{"compound": "4H-SiC(000-1) slab whose top-layer C atoms are each capped with a single H", "system": "etch step (*Si)3CH + HF(g) → (*Si)3CF + H2(g) (HF replacing H), 0.98 nm² cell", "method": "r2SCAN+rVV10", "remark": "on the hexagonally stacked one of this polytype's two terraces", "length of the new C-F bond in the product [Å]": 1.46}